When the reaction Ru(Me-amd)2* + O* → Ru(CH3NC(CH2)NCH3)(Me-amd)* + OH* on Ru(10-11) (Me-amd: N,N'-dimethylacetamidinate) is calculated with harmonic transition-state theory on rev-vdW-DF2 (remark: this method missed its lab check on barriers; a lower path, on which other bonds change too, may exist), the log10 k$_{fwd}$ (s⁻¹ per site, unit coverages) at 200 °C is -0.7, the log10 k$_{fwd}$ (s⁻¹ per site, unit coverages) at 300 °C is 1.8, the log10 k$_{fwd}$ (s⁻¹ per site, unit coverages) at 400 °C is 3.6 and the log₁₀(k_−1/s⁻¹), reverse step, per site with θ = 1 for each reacting adsorbate, T = 300 °C is 2.6.
We ran PBE0-D3(BJ)//ωB97X-D3(BJ) on the gas-phase dissociation InMe(NMe2)2 → In(NMe2)2 + CH3 (remark: not checked against measurements) and found that its bond dissociation energy (BDE) at 0 K is 2.53 eV.
When the reaction C=C + H2O → C(OH)-CH of one molecule with one C=C bond in a-C:H (36 at.% H, C$_{96}$H$_{54}$) (at one 1.34 Å bond picked for a low transition state, with the attacked C bonded to 3 C, and the double bond's other C to 1 H and 2 C at angles of 116° and 128° to the bond) is calculated with r2SCAN+rVV10 (remark: this method missed its lab check on reaction energies; the glass is a bond-switching model), the free energy change of the reaction at 25 °C with every gaseous species at 1 bar is 0.03 eV, the free energy change of the reaction at 400 °C with every gaseous species at 1 bar is 0.68 eV and the free energy change of the reaction at 900 °C with every gaseous species at 1 bar is 1.53 eV.
When the etch step (*O)2Si(OH)2 + H3PO4(g) → (*O)Si(OH)2(OPO(OH)2) + *OH (H3PO4 breaking the Si-O back bond; once the site has reacted with 1 H2O) on SiO$_2$(101) (α-cristobalite) with a surface hydroxyl density of 4.9 nm⁻² in the form of single silanols (periodic surface cell, 1.63 nm² in area) is calculated with ωB97M-V//r2SCAN+rVV10 (remark: r2SCAN+rVV10 missed its lab check on barriers; a higher saddle may lie on the way; the saddle may be that of another motion), the energy barrier from the adsorbed state is 1.26 eV, the transition-state energy relative to the separated reactants is -0.18 eV and the energy barrier for the back reaction is 0.57 eV.
We ran r2SCAN+rVV10 on the reaction RuCp2 → Ru(C5H5)* + C5H5* (dissociative adsorption) on bare W(110) (1.13 nm² cell) (remark: not checked against measurements) and found that its precursor-state adsorption energy before reaction (negative = bound) is -1.20 eV and its E$_{rxn}$ (product vs. separated reactants) is -5.02 eV.
When a C atom (bonded to 3 C and Ru; one of 2 alike) of intact adsorbed tricarbonyl(2,3-dimethylbutadiene)ruthenium on bare Mo(110) (coverage 0.89 per nm²) is calculated with r2SCAN ΔSCF on r2SCAN+rVV10 geometries (remark: its lab check passed, but had no case like this; at best metastable, as a reacted form is lower; a charge-transfer final state, so the main line may lie higher), the BE(C 1s) relative to the Fermi edge with single-line experimental calibration is 284.92 eV.
We ran r²SCAN on an In atom (bonded to 6 O; to 5 O without the defect; 3.91 Å from the defect) at interstitial H (charge -1; as H on metal; nearest metals In at 1.8 Å, In at 2.0 Å, In at 2.4 Å, In at 3.2 Å and In at 3.6 Å) in amorphous indium gallium zinc oxide with an atomic ratio of In:Ga:Zn = 4:1:1 (remark: not checked against measurements; a learned potential made the glass; the structure isn't a minimum in HSE06; usually not the lowest form at this charge; includes a lasting rearrangement of the glass; without the cell's charged background, about 0.2 eV higher per unit of positive charge; with the core hole its sign may differ) and found that its In 1s BE shift (initial state only) vs. mean In BE of the defect-free film is -0.13 eV and its In 1s binding energy shift without final-state effects, relative to the same atom in the absence of the defect is -0.27 eV.
We ran r2SCAN-D4//ωB97X-D3(BJ) on the gas-phase ion-pair formation e⁻ + GeH2(iBu) → GeH2⁻ + iBu⁺ (rearranged) + e⁻ (remark: not checked against measurements) and found that its reaction threshold energy from thermochemistry at 0 K is 7.25 eV.
When the point defect N$_\text{i}$ in 3R-MoS$_2$ (R3m) is calculated with HSE06 (remark: a lower state may be missing; this method missed its lab check), the (0/−) acceptor level above the valence band is 0.62 eV and the (0/−) acceptor level below the conduction band is 0.72 eV.
We ran optB88-vdW//rev-vdW-DF2 on the reaction Al(CH3CH(CH2)CH3)Cl2* → AlCl2* + CH3CH(CH2)CH3* on Al/Co-terminated CoAl(110) (remark: this method puts whole depositions too far uphill) and found that its surface reaction energy ΔE, each adsorbate in its own cell is -0.04 eV.
We ran r²SCAN on an O vacancy (charge +1; the missing O was bonded to 2 In, 1 Ga and 1 Zn; nearest metals Ga at 1.9 Å, Zn at 2.4 Å, In at 2.7 Å, In at 2.8 Å and Zn at 3.4 Å) in low-density non-crystalline InGaZnO$_4$ (mass density 4.75 g/cm³) (remark: not checked against measurements; a learned potential made the glass; this form is never the stable one in HSE06) and found that its standard deviation σ of the entire In, Ga and H hyperfine pattern in ESR is 279.1 mT, its RMS field spread σ$_B$ of the whole In, Ga and H EPR hyperfine pattern about its center of gravity (largest single-nucleus contribution excluded) is 8.7 mT and its spin participation ratio (as a fraction of a cell of about 170 atoms) is 0.043.
When the In-Zn pair (In on Ag's site and Zn on Ag's site) in Ag (Fm-3m) (108-site supercell, 3.01 Å apart, on lattice sites 2.90 Å apart, sharing 4 host neighbours) is calculated with PBEsol on rescaled r2SCAN geometries (remark: the same calculation in r2SCAN missed its lab check on indium's pairs in Cu and Ag), the binding energy E$_b$ (positive values indicate an attractive interaction) is -0.060 eV.
When the reaction Al(N(CH3)2)I* → Al(N(CH3)2)* + I* on Al/Sc-terminated Al3Sc(111) is calculated with harmonic transition-state theory on r2SCAN+rVV10//rev-vdW-DF2 (remark: the same calculation in rev-vdW-DF2 missed its lab check on barriers), the log10 k$_{fwd}$ (s⁻¹) at 200 °C is 10.7, the log10 k$_{fwd}$ (s⁻¹) at 300 °C is 11.3, the log10 k$_{fwd}$ (s⁻¹) at 400 °C is 11.7 and the log₁₀(k_−1/s⁻¹), reverse step, per site with θ = 1 for each reacting adsorbate, T = 300 °C is 10.1.
When SiH$_3$(ads) on bare α-phase Al$_2$O$_3$(0001) (adsorbed as the whole molecule, 0.73 per square nanometre) is calculated with ωB97M-V//r2SCAN+rVV10 (remark: not checked against measurements; at best metastable, as a reacted form is lower in r2SCAN+rVV10), the adsorption energy E$_{ads}$ (negative = exothermic) is -0.93 eV.
When the point defect N$_\text{O}$ in sinoite (Si$_2$N$_2$O) (ground-state configuration in each charge state) is calculated with DD-r2SCAN (remark: the supercell may bias an open shell's anisotropy; not checked against measurements), the lowest principal value of the force dipole tensor at defect charge q = 0 (positive when it dilates the crystal) is 1.3 eV, the second-largest principal component of the elastic dipole tensor for charge state 0 (positive if the defect expands the lattice) is 2.8 eV and the maximum eigenvalue of the elastic dipole tensor P$_{ij}$ for q = 0 (positive = expansive) is 4.6 eV.
When the etch step *NbOCl2 + *Cl → NbOCl3(g) (the Nb is an adatom, and takes Cl from the terrace) on Nb(110) with 3.3×10¹⁴ Cl/cm² on its terrace (periodic surface cell, 1.23 nm² in area) is calculated with r2SCAN+rVV10 (remark: the saddle may be that of another motion), the change in activation energy on including zero-point energy, with the barrier taken from the path's initial configuration is -0.01 eV.